Simulation summary

| Crystal | Case | Theory | Remark | In 1s XPS binding energy shift (initial-state approximation) referenced to the mean of all In sites in the defect-free film [eV] | Change in the atom's initial-state In 1s binding energy on introducing the defect [eV] |
|---|---|---|---|---|---|
| low-density amorphous structure of InGaZnO4 at 5.24 grams per cubic centimetre | In atom (bonded to 5 O; to 6 O without the defect; 2.34 Å from the defect) at an O vacancy (charge 0; the missing O was bonded to 2 In and 2 Zn; nearest metals In at 1.5 Å, Zn at 2.3 Å, In at 2.3 Å, Zn at 3.3 Å and Ga at 3.4 Å) | r2SCAN meta-GGA | not checked against measurements; a learned potential made the glass; with the core hole its sign may differ | 0.49 | 0.38 |